* reaction SiH3N(CH3)2* → N(CH3)2* + SiH3* on Si-terminated tetragonal WSi2(112) precovered with 4.0 N(CH3)2 per nm², 1.24 nm² cell: rev-vdW-DF2 (remark: this method missed its lab check on clean surfaces' barriers; only an estimate, as no saddle converged) activation barrier from the adsorbed reactant 1.72 eV, energy of the transition state relative to the gas-phase reactant 1.34 eV
* Al(C₂H₅)₂F* → Al(C₂H₅)₂* + F* on the Al-terminated Ni₂Al₃(10-11) surface: optB88-vdW//rev-vdW-DF2 (remark: the same calculation in rev-vdW-DF2 missed its lab check) activation barrier from the adsorbed reactant 0.62 eV, energy of the transition state relative to the gas-phase reactant -1.40 eV
* SiF₂CH₃* dissociation into CH₃* and SiF₂* on Pt(111): RPBE//rev-vdW-DF2 activation barrier from the adsorbed reactant 0.71 eV
* reaction HfH(NH2)CpCl2* → HfH(NH2)CpCl* + Cl* on Hf/N-terminated HfN(100): rev-vdW-DF2 (remark: this method missed its lab check) activation barrier from the adsorbed reactant 0.28 eV
* AlBrCl₂* → AlBrCl* + Cl* on D0₂₃-ZrAl₃(110), Al-terminated: r2SCAN+rVV10//rev-vdW-DF2 (remark: the same calculation in rev-vdW-DF2 missed its lab check) activation barrier from the adsorbed reactant 0.15 eV, energy of the transition state relative to the gas-phase reactant -2.21 eV
* reaction Ru(dmpd)* → Ru* + dmpd* on Ru(10-15) precovered with 13.3 O per nm², 1.35 nm² cell, dmpd: 2,4-dimethylpentadienyl: r2SCAN+rVV10//rev-vdW-DF2 (remark: the same calculation in rev-vdW-DF2 missed its lab check on clean surfaces' barriers; the surface itself rearranges; the layer rearranges into a higher form than its reference, and a lower one may exist; the search may have missed a lower arrangement of the layer; only an estimate, as no saddle converged) activation barrier from the adsorbed reactant 3.58 eV
* reaction TaCp(NH)(CO)2* → TaCp(CO)2* + NH* on N-terminated ε-TaN(10-11): RPBE//rev-vdW-DF2 (remark: the barrier may be far too high, as the path may not begin at the reactant's lowest pose; only an estimate, as no saddle converged) activation barrier from the adsorbed reactant 0.72 eV
* reaction Ni(CH2CHCH2)(Cp)* → Ni(CH2CCH2)(Cp)* + H* on Si-terminated NiSi2(111) precovered with 15.6 Ni per nm², 1.15 nm² cell: RPBE//rev-vdW-DF2 activation barrier from the adsorbed reactant 1.17 eV, energy of the transition state relative to the gas-phase reactant 0.82 eV
* surface reaction SiH₃SiH₂(a) → SiH₃(a) + SiH₂(a) on Si-terminated Mo₃Si(110) with Cl preadsorbed at 4.4 atoms nm⁻², 1.35 nm² cell: r2SCAN+rVV10//rev-vdW-DF2 (remark: the same calculation in rev-vdW-DF2 missed its lab check on clean surfaces' barriers; the layer rearranges into a higher form than its reference, and a lower one may exist; an adsorbate has partly split; an adsorbed state may be short-lived) activation barrier from the adsorbed reactant 0.33 eV
* reaction AlH3(N(CH3)3)* → AlH2(N(CH3)3)* + H* on Al/Ni-terminated NiAl(110) precovered with 2.4 dmap per nm², 1.64 nm² cell, dmap: 1-dimethylamino-2-propoxide: r2SCAN+rVV10//rev-vdW-DF2 (remark: the same calculation in rev-vdW-DF2 missed its lab check on clean surfaces' barriers; the layer has a lower arrangement that the search missed) activation barrier from the adsorbed reactant 0.11 eV
* AlF* and N(CH₃)₂* formation from Al(N(CH₃)₂)F* on the RuAl(110) surface terminated by aluminum and ruthenium: RPBE//rev-vdW-DF2 activation barrier from the adsorbed reactant 0.64 eV
* the reaction TaCl5* → TaCl4* + Cl* on Al-terminated Al3Ta(110) precovered with 3.6 CH3CH(CH2)CH3 per nm², 1.4 nm² cell: r2SCAN+rVV10//rev-vdW-DF2 (remark: the same calculation in rev-vdW-DF2 missed its lab check on clean surfaces' barriers; the layer rearranges into a higher form than its reference, and a lower one may exist) activation barrier from the adsorbed reactant 0.29 eV, energy of the transition state relative to the gas-phase reactant -0.35 eV, energy of the transition state less that on the clean surface, both relative to the gas 1.86 eV